Calculated properties

With LDA, we obtain for monoclinic Se₆TaY (Pm) a density of states within about 0.4 eV of the Fermi energy of 0.286 states/eV per atom.
Calculations on a neutral copper monovacancy in rhombohedral CuInO₆Sn₂ (R3) (supercell of 40 atoms) with r²SCAN yield a density of states within about 0.4 eV of the Fermi energy of 0.186 states/eV per atom.